Calculations on P on the Se site (next to 4 Cd) in Hg₃Cd₃S₄Se₂ (P3m1, No. 156) (1 out of 6) with PBEsol+D3 (remark: doubtful: the moment doesn't fit the electron count, so bands are partly filled on this k-mesh) yield a computed HOMO-LUMO energy gap ΔEHL of 0.000 eV.
With rVV10, we obtain for GaIn₅Se₃S₃ (P3m1, No. 156) a computed HOMO-LUMO energy gap ΔEHL of 0.109 eV.
With r²SCAN, we obtain for N on the O site (next to 3 Bi) in Bi₄MgO₈ (P-1, No. 2) (1 out of 16) a computed HOMO-LUMO energy gap ΔEHL of 0.000 eV.
Calculations on a neutral H interstitial defect in Ni₄Ti₃Ge₂Si₂ (C2/m, No. 12) (supercell of 33 atoms) with r²SCAN+rVV10 yield a computed HOMO-LUMO energy gap ΔEHL of 0.000 eV.
With HSE06, we obtain for Bi substituting for Sn in ZnAl2SnN4 (Pm) (1 in 4) a computed HOMO-LUMO energy gap ΔEHL of 0.787 eV, a cell spin magnetic moment of 1 Bohr magnetons and a maximum spin magnetic moment on a single atom of 0.325 Bohr magnetons.
With GAM, we obtain for MnNaGe₂O₆ (C2/c, No. 15) a computed HOMO-LUMO energy gap ΔEHL of 0.240 eV.
With HSE06, we obtain for neutral antisite Ag on the Cu sublattice (site 2 of 2) in BiCu₂AgF₈ (I-4, No. 82) (supercell of 24 atoms) a computed HOMO-LUMO energy gap ΔEHL of 0.867 eV, a cell spin magnetic moment of 4 Bohr magnetons and a maximum spin magnetic moment on a single atom of 0.828 Bohr magnetons.
With GW (G0W0@r²SCAN), we obtain for N on the O site (site 2 of 4) in JBW-type SiO₂ (1 out of 24) a computed HOMO-LUMO energy gap ΔEHL of 4.762 eV.
With GAM, we obtain for Zr on the Nb site (site 3 of 6) in Nb₃S₅ (P1, No. 1) (1 out of 12) a computed HOMO-LUMO energy gap ΔEHL of 0.000 eV.
With HSE06, we obtain for a neutral Ge vacancy (site 4 of 6) in SnGe6 (P-1) (28-atom cell) a computed HOMO-LUMO energy gap ΔEHL of 0.000 eV.
With HSE06, we obtain for a neutral missing W atom (next to 6 Te) in MoW₂Se₂Te₄ (P3m1, No. 156) (supercell of 36 atoms) a computed HOMO-LUMO energy gap ΔEHL of 0.000 eV.
Calculations on Fe on the Mo site (site 3 of 3) in Mo₃WS₆Te₂ (P3m1, No. 156) (16.7% Fe doping) with HSE06 yield a computed HOMO-LUMO energy gap ΔEHL of 0.000 eV, a cell spin magnetic moment of 2 Bohr magnetons and a maximum spin magnetic moment on a single atom of 2.800 Bohr magnetons.
Calculations on Fe on the Zn site (site 1 of 3) in Zn₅CdSe₆ (C222, No. 21) (1 out of 10) with TASK yield a computed HOMO-LUMO energy gap ΔEHL of 0.951 eV.
With LDA, we obtain for S substituting for Se (site 1 of 3) in a sheet of W2Se3Te (5.56% S) (remark: doubtful: the result may owe much to the strain of another method's geometry) a computed HOMO-LUMO energy gap ΔEHL of 0.000 eV.
Calculations on ZnHg₂STe₂ (Cm, No. 8) with HSE06 yield a computed HOMO-LUMO energy gap ΔEHL of 0.161 eV.
With PBEsol, we obtain for a neutral Si interstitial in SnSi4 (Cm) (30-atom cell) a computed HOMO-LUMO energy gap ΔEHL of 0.000 eV.
Calculations on Co on the Hg site in zinc blende HgSe (6.25% Co doping) with PBEsol yield a computed HOMO-LUMO energy gap ΔEHL of 0.000 eV.
With PBEsol, we obtain for Mg on the Sc site (11-fold site) in WSc₆Sb₂ (P31m, No. 157) (1 out of 18) a computed HOMO-LUMO energy gap ΔEHL of 0.000 eV.
Calculations on Ge on the Pb site (site 3 of 3) in Sn₂Pb₃S₄Se (C2, No. 5) (1 out of 15) with HSE06 yield a computed HOMO-LUMO energy gap ΔEHL of 0.700 eV.
Calculations on Ga substituting for In (site 3 of 6) in In6AsSb5 (P1) (1 in 18) with HSE06 yield a computed HOMO-LUMO energy gap ΔEHL of 0.112 eV.
With LDA, we obtain for Mo substituting for As (6-fold site) in α-As2Te3 (C2/m) (25% Mo) a computed HOMO-LUMO energy gap ΔEHL of 0.000 eV.
With r²SCAN+rVV10, we obtain for CdZnO2 (R3m) a computed HOMO-LUMO energy gap ΔEHL of 0.176 eV.
With PBEsol, we obtain for Fe on the Si site (site 2 of 2) in 4H-SiC (P6₃mc, No. 186) (1 out of 16) a computed HOMO-LUMO energy gap ΔEHL of 0.234 eV.
With DD-r²SCANH, we obtain for neutral antisite Si on the Cl sublattice (site 1 of 2) in SiCl₂ (Pnma, No. 62) (supercell of 24 atoms) a computed HOMO-LUMO energy gap ΔEHL of 2.208 eV, a cell spin magnetic moment of 1 Bohr magnetons and a maximum spin magnetic moment on a single atom of 0.277 Bohr magnetons.
With PBEsol, we obtain for Cd3HgSe2Te2 (Amm2) a computed HOMO-LUMO energy gap ΔEHL of 0.000 eV.
With OFR2, we obtain for S substituting for P in RuAsP (P2/m) (12.5% S) a computed HOMO-LUMO energy gap ΔEHL of 0.000 eV.
With HSE06, we obtain for Pd₃LaS₄ (Pm-3n, No. 223) a computed HOMO-LUMO energy gap ΔEHL of 0.000 eV.
Calculations on a neutral missing Sb atom (site 2 of 5) in AlIn₅PSb₅ (P1, No. 1) (supercell of 36 atoms) with SCAN+rVV10 yield a computed HOMO-LUMO energy gap ΔEHL of 0.000 eV.
Calculations on S on the F site in FeKFCl₂ (P4/mmm, No. 123) (1 out of 6) with PBE0 yield a computed HOMO-LUMO energy gap ΔEHL of 2.493 eV, a cell spin magnetic moment of 1 Bohr magnetons and a maximum spin magnetic moment on a single atom of 3.796 Bohr magnetons.
With HSE06, we obtain for Ca on the Gd site in InCu₄Gd (F-43m, No. 216) (1 out of 4) a computed HOMO-LUMO energy gap ΔEHL of 0.000 eV.
With LDA, we obtain for a neutral missing Se atom in CrAsSe (Pca2₁, No. 29) (supercell of 24 atoms) (remark: doubtful) a computed HOMO-LUMO energy gap ΔEHL of 0.068 eV.
With GW (G0W0@r²SCAN), we obtain for PdCaF₄ (I4/mcm, No. 140) a computed HOMO-LUMO energy gap ΔEHL of 4.733 eV.